NbAgCl₆ (C2, monoclinic), orbitals: Ag Cl Nb; r2SCAN+rVV10; proportion of niobium d states at the valence-band edge of an isolated monolayer 3 %; relative Ag-s weight at the conduction band edge of the isolated layer 5 %; Ag d character at the conduction band minimum of the free-standing monolayer 0.0 %; relative Cl-s weight at the conduction band edge of the isolated layer 0.0 %; proportion of chlorine p states at the bottom of the conduction band of a free-standing single layer 22 %; relative Nb-s weight at the conduction band edge of the isolated layer 0.0 %